First-principles data

formula & method & remark & result \\
\hline
Fddd SrN6(011) on F-43m InP(110) & r2SCAN+rVV10 with HSE06 band edges & - & hole barrier from SrN$_6$ into InP -2.10 eV; electron barrier from InP into SrN$_6$ 1.43 eV \\
junction between KNbO$_3$ and LaGaO$_3$, strained to LaGaO$_3$ (001) & a dielectric-dependent hybrid + SOC & this method failed a lab check: barrier for electrons & electron barrier from KNbO$_3$ into LaGaO$_3$ 2.777 eV \\